## AlN, hafnium atom occupying an aluminum lattice site, charge 0, spin 1/2, about Cs symmetry, nucleus: Al with 4 N at 1.87 to 1.90 Å, 5.27 Å from the atom with the most spin
HSE06 results
quadrupole coupling constant CQ(²⁷Al): 2.19 MHz
electric field gradient asymmetry parameter: 0.10
local spin population from Voronoi analysis: 0.007 electrons
Ns↑ − Ns↓ in the atom's PAW sphere: 0.002 electrons
Np↑ − Np↓ in the atom's PAW sphere: 0.002 electrons
atomic d spin population ρd (PAW sphere): 0.001 electrons